According to HSE06+D3(BJ), a free-standing 2D crystal of HfZrS$_{2}$Te$_{2}$ (Cm, No. 8) (2-layer) has an ionization energy of 5.3 eV. At the TM level, Fe$_{4}$RuCo$_{4}$Ni (Pm, No. 6) (remark: doubtful: it includes the strain energy of another functional's geometry) shows an energy of mixing from Fe5Co4Ni and Ru5Co4Ni in the P4/m structure of 24.62 meV/atom. At the r²SCAN+SOC level, a neutral Sc-on-Ir antisite (site 1 of 3) in Sr2ScIr4Ge3 (P-4m2) (30-atom cell, from the pure elements) (remark: doubtful: it includes the strain energy of another functional's geometry) shows a formation energy of 0.3 eV. At the HISS level, P substituting for Se (next to 3 Mo and 1 Y) in YMo6Se8 (R-3) (1 in 16) shows a density of states within about 0.4 eV of the Fermi level of 0.233 states/eV per atom. At the PBEsol level, the (001) surface of Ta5Ru6Pt (Immm) (6.3 Å film) shows a surface energy of 3.0 J/m2. At the PET-MAD-S 1.6 (machine-learned potential) level, NaLi2AsO4 (Pmn21) shows a volume of 11 Å³/atom. At the HISS level, the (11-20) surface of K5LiSb2 (R-3m) (11.9 Å film) shows an electron affinity of 2.2 eV. According to SevenNet-l3i5 (machine-learned potential), the (110) ZrCo$_{2}$Al surface (Fm-3m, No. 225) (10.6 Å thin film) has a surface energy of 1.7 J/m2. According to rev-vdW-DF2, a sheet of HfSHBr (R3m) (2 layers) (remark: doubtful) has an ionization energy of 6.8 eV. According to PET-OMat-S (machine-learned potential), a neutral Se-on-S antisite in ordered CdS$_{0.5}$Se$_{0.5}$ (I-42d, No. 122) (pure-element reservoirs, 40-atom supercell) has a formation energy of 0.1 eV. According to AM05, a neutral B vacancy in α-CaB2H8 (Fddd) (44-atom cell) has a net spin moment of the cell of 1 μB and a largest spin moment on one atom of 0.124 μB. At the LDA level, Sb3AsS6 (P21/m) shows a theoretical band gap of 0.2 eV. According to r2SCAN, SrBiO$_{3}$ (R3, No. 146) has a shear modulus (Hill average) of 36.76 GPa, a Young's modulus (Hill average) of 97.73 GPa, an elastic constant C11 of 169.4 GPa, an elastic constant C12 of 106.7 GPa, an elastic constant C13 of 59.24 GPa and an elastic constant C33 of 111.7 GPa. At the LAK level, BaHfP$_{2}$O$_{8}$ (C2/m, No. 12) (remark: doubtful) shows a hole mass (harmonic mean over directions) of 2.562 m_e. According to PET-OMat-S (machine-learned potential), a Mg atom occupying a Ge lattice site in Cr3Si-type V$_{3}$Ge (substituted fraction x = 1/8) has a substitution energy of 3.3 eV. According to r2SCAN, a Sn atom occupying a P lattice site in CsMg$_{4}$PAs$_{2}$ (P4/mmm, No. 123) (substituted fraction x = 1/4) has a net spin moment of the cell of 1 μB and a largest spin moment on one atom of 0.191 μB.